cleavage of the IrH$_2$Cl–Cl bond in gas-phase IrH$_2$Cl$_2$ by ωB97M-V//ωB97X-D3(BJ) (remark: not checked against measurements) => bond dissociation energy at 0 K 3.38 eV
t-ZrO$_2$ (112) slab in vacuum (P42/nmc, 8 cation layers), indexing cell: 3.6 × 3.6 × 5.2 Å, surface substitution: 3 O by 2 N, substitutions per face: 1 per 37 Å² cell by r2SCAN+rVV10 (remark: not checked against measurements; it may have no barrier to the lower form; only metastable) => mean bond length of N bound to 4 cations (inside the film) 2.15 Å, mean Bader charge of N bound to 4 cations (inside the film) -1.65 e
monolayer WSe$_2$ with an adsorbed Al_3 cluster, unreacted with the surface by rev-vdW-DF2 (remark: the same calculation in r2SCAN+rVV10 missed its lab check) => energy of the heaped or upright form less the flat-lying form 0.22 eV
bare Co(0001), ordered monolayer of the sulfonic acid C8H18O3S (R-SO3H → RSO3* + ½ H2, R = octyl), 3.17 molecules per nm², 1 per cell by optB88-vdW on rev-vdW-DF2 geometries (remark: not checked against measurements; noisy by about 0.05 eV) => work function of the uncoated surface 5.23 eV
gas-phase reaction SnH3(OiPr) → SnH2(OiPr) + H by a collision-limit estimate on CCSD(T)//PBE0-D3(BJ) (remark: not checked against measurements) => log10 of an upper bound on the high-pressure rate constant in s⁻¹ (200 °C) -17.7, log10 of an upper bound on the high-pressure rate constant in s⁻¹ (300 °C) -11.7, log10 of an upper bound on the high-pressure rate constant in s⁻¹ (400 °C) -7.4
isolated Ru adatom on a monolayer of Ni grown pseudomorphically on Ru(0001) by r2SCAN+rVV10 (remark: not checked against measurements; the adatom is metastable, as it's lower once it enters or rearranges the surface; it may sink or react before it hops; it's partly embedded in the top layer; the program warned about an electronic state; the added element's arrangement is assumed) => barrier for exchange with a surface atom 0.249 eV
β-silicon nitride, vanadium replacing Si, total magnetic moment 0 μB for q = +1 and 1 μB for q = 0 by HSE06 (remark: such barriers missed their lab check, and real ones can be far lower) => classical capture barrier from the configuration-coordinate curves (hole capture at charge 0) 0.07 eV, Marcus capture barrier (hole capture at charge 0) 0.06 eV
aqueous [YCl2(OH)(H2O)4], pentagonal bipyramidal, singlet by ωB97M-V/SMD//B3LYP-D4 with 12 explicit outer waters (remark: a species may have a lower form) => total intrinsic atomic orbital charge on the outer waters 0.06 e
acetylacetone (enol) adsorbed on bare CoSi2(111), ending in a Si-Co-Si trilayer, molecular adsorbate, areal density 0.91 nm⁻² by r2SCAN+rVV10 => shortest bond from adsorbate C to surface Si 2.11 Å, shortest bond from adsorbate C to surface Co 2.08 Å, shortest bond from adsorbate O to surface Si 1.70 Å, largest change in C-O bond length on adsorption 0.223 Å, largest change in C-C bond length on adsorption 0.083 Å, largest change in O-H bond length on adsorption -0.025 Å
180° DW on (010) in o-HfO$_2$ (Pca21), with the tetragonal pattern reversed and the polar layers in register, which is locally Pbca, strained across the polar axis by -3% along a and 0% along b by HSE06 on r2SCAN+rVV10 geometries (remark: not checked against measurements) => calculated band gap (of a single domain, on the supercell's k-mesh) 6.07 eV, calculated band gap (with the walls, on the supercell's k-mesh) 5.99 eV, valence band edge relative to a single domain's -0.02 eV, conduction band edge relative to a single domain's -0.10 eV
neutral Be atom interacting with a neutral Hg atom in vacuum, state: lowest found, energy reference: free atoms by scalar-relativistic r2SCAN (remark: not checked against measurements) => interaction energy (1 Å apart) 47.39 eV, interaction energy (1.1 Å apart) 31.06 eV, interaction energy (1.2 Å apart) 20.70 eV, interaction energy (1.3 Å apart) 13.94 eV, interaction energy (1.4 Å apart) 9.440 eV, interaction energy (1.5 Å apart) 6.419 eV
the reaction AlH(CH3)Cl* → AlH(CH3)* + Cl* on Al/Co-terminated CoAl(110) by rev-vdW-DF2 (remark: this method missed its lab check) => activation barrier from the adsorbed reactant 0.06 eV, energy of the transition state relative to the gas-phase reactant -2.67 eV
BN in F-43m, slip by 1/6[11-2] on (111), in the glide set, beside an intrinsic fault, as in twinning by LDA on r2SCAN geometries (remark: not checked against measurements) => unstable stacking fault energy (relaxed only along the normal, relative to the perfect crystal) 3857 mJ/m², fault energy after the whole slip (relaxed only along the normal, relative to the perfect crystal) 169 mJ/m²
a-SiO$_2$ with a free-OH surface coverage of 1.4 groups/nm², etch step (*O)3SiF + H2O(g) → (*O)2SiF(OH) + *OH (H2O breaking the Si-O back bond), Si site with initial bond lengths Si-F 1.58 Å and Si-O 1.62, 1.64, 1.66 Å, breaking the 1.66 Å bond, 1.45 nm² cell by transition-state theory on HSE06-D3(BJ)//r2SCAN+rVV10 (remark: r2SCAN+rVV10 missed its lab check on barriers; a higher saddle may lie on the way; one patch of a glass that a learned potential made; one site of one small amorphous model; the surface is metastable, as it has a lower form) => log10 of the rate of crossing the barrier in s⁻¹ (from the gas at 1 Torr, per free site, 250 °C) 1.2, log10 of the rate of crossing the barrier in s⁻¹ (from the gas at 1 Torr, per free site, 600 °C) 1.5, log10 of the rate constant of crossing the barrier in s⁻¹ (from the adsorbed state, 25 °C) 0.7, log10 of the rate constant of crossing the barrier in s⁻¹ (from the adsorbed state, 250 °C) 5.4, log10 of the rate constant of crossing the barrier in s⁻¹ (from the adsorbed state, 600 °C) 7.9
HfF4(100) with one added HfF4 unit, reaction Hf(hfac)3* + F* → HfF(hfac)3(g) at the added Hf atom (originally bonded to 6 F), 1.52 nm² cell by ωB97M-V//r2SCAN+rVV10 (remark: not checked against measurements; a state may be metastable; crowded by its periodic images) => desorption energy of the etch product 2.66 eV
the gas-phase reaction Pt(MeCp)Me3 + HF → PtMe3F + MeCpH by transition-state theory on ωB97M(2)//PBE0-D3(BJ) (remark: not checked against measurements; the saddle lies below the separated products; the barrier from the reactants' complex may be much higher) => log10 of the rate per molecule in s⁻¹ under 100 Pa of the co-reactant (200 °C) -7.6, log10 of the rate per molecule in s⁻¹ under 100 Pa of the co-reactant (300 °C) -4.7, log10 of the rate per molecule in s⁻¹ under 100 Pa of the co-reactant (400 °C) -3.4
CH$_3$N(CH)CH$_3$(a) → N(CH$_3$)$_2$(a) + CH(a) at the Al-terminated Al$_3$Ti(110) surface by rev-vdW-DF2 (remark: not checked against measurements) => reaction energy (each species adsorbed separately) -0.86 eV
polar orthorhombic ZrO$_2$ with Ti substituting for 6.25% of the cations, 0% biaxially strained (001) film, disorder represented by a single Zr$_{30}$Ti$_2$O$_{64}$ SQS, concerted polarization flip via Pbcm as the oxygens pass between cations from one side of their plane to the other by r2SCAN+rVV10 => volume per cation site (at the transition state) 32.85 Å³, calculated band gap (at the transition state) 3.55 eV
amorphous In-Ga-Zn oxide (In:Ga:Zn = 4:1:1), O atom (bonded to 2 In, 1 Ga and 1 Zn; 2.78 Å from the defect) at an O vacancy holding one H (charge +1; as H on metal; the missing O was bonded to 2 In, 1 Ga and 1 Zn; nearest metals In at 2.1 Å, Ga at 2.1 Å, In at 2.2 Å, Zn at 2.4 Å and Zn at 3.4 Å) by HSE06 on r2SCAN geometries (remark: such values missed their lab check; a learned potential made the glass; the sign means little, as η is near 1) => quadrupole coupling C_Q of ¹⁷O -2.56 MHz
amorphous InGaZnO4, In atom (bonded to 6 O; 2.82 Å from the defect) at interstitial H (charge -1; as a hydroxyl; nearest metals Zn at 2.4 Å, Zn at 2.5 Å, Ga at 2.5 Å, Ga at 2.5 Å and In at 2.8 Å) by LAK on r2SCAN geometries (remark: such values missed their lab check, which had only other elements; a learned potential made the glass; metals trap two of the electrons, and in HSE06 such forms are almost never as stable as charge +1) => quadrupole coupling C_Q of ¹¹⁵In 128 MHz
gas-phase reaction AsH3 + NH3 → AsH2(NH2) + H2 by PBE0-D3(BJ) (remark: not checked against measurements) => reaction enthalpy at 298 K 58.1 kJ/mol, reaction entropy at 298 K and 1 bar -12 J/(mol K)
wurtzite Al$_{0.75}$Sc$_{0.25}$N doped with Zn on 18.8% of cation sites and charge-compensated by vacancies on 6.25% of the N sites, stress-free, one Al$_{27}$Sc$_{12}$Zn$_9$N$_{45}$ SQS, most favourable unconstrained ferroelectric reversal path identified in a cell of 48 f.u. by HSE06 on r2SCAN+rVV10 geometries (remark: not checked against measurements) => switching barrier 46.0 meV per formula unit
amorphous Al2O3 with 7.2 OH per nm², C atom (in C12H33HfN4; bonded to 2 H, N and C; C-N 1.48 Å, C-C 1.52 Å) of reacted Hf(NEtMe)4 (turned into C12H33HfN4 (with H from the slab, on O)), coverage 0.45 per nm² by HSE06 ΔSCF on r2SCAN+rVV10 geometries (remark: not checked against measurements; one small patch, and a learned potential made the glass; the surface is metastable, as it has a lower form; other products may be lower) => core-level C 1s binding-energy shift (relative to C bonded to 2 H, N and C in gaseous Hf(NEtMe)4) 0.47 eV
dissociative electron ionisation of an isolated TaCl$_4$(OH) molecule into TaCl$_3$(OH)⁺, atomic chlorine and 2 outgoing electrons by PBE0-D3(BJ)//ωB97X-D3(BJ) (remark: not checked against measurements) => thermochemical threshold energy at 0 K 10.52 eV